{"compound": "monoclinic P21/c Hf₀.₅Zr₀.₅O₂", "system": "clamped to the polar phase's (111) plane at +3% biaxial strain, in its own lowest orientation, one quasi-random Hf16Zr16O64 cell", "method": "r²SCAN+rVV10", "average Z*_Born(Hf) [e]": 5.20, "average Z*_Born(Zr) [e]": 5.27, "average Z*_Born(O) [e]": -2.62}
{"compound": "ferroelectric orthorhombic (Pca2_1) Hf₀.₅Zr₀.₅O₂ with 1.56% uncompensated oxygen vacancies (per O site)", "system": "(001) film at 0% biaxial strain, one quasi-random Hf16Zr16O63 cell", "method": "r²SCAN+rVV10", "average Z*_Born(Hf) [e]": 5.29, "average Z*_Born(Zr) [e]": 5.21, "average Z*_Born(O) [e]": -2.67}
{"compound": "polar orthorhombic HfO₂ (space group Pca2₁)", "system": "(011) film at 0% biaxial strain", "method": "r²SCAN+rVV10", "average Z*_Born(Hf) [e]": 5.20, "average Z*_Born(O) [e]": -2.60}
{"compound": "ferroelectric orthorhombic (Pca2_1) HfO₂ with 3.12% uncompensated oxygen vacancies (per O site)", "system": "(001) film at 0% biaxial strain, Hf32O62 cell", "method": "r²SCAN+rVV10", "average Z*_Born(Hf) [e]": 5.13, "average Z*_Born(O) [e]": -2.65}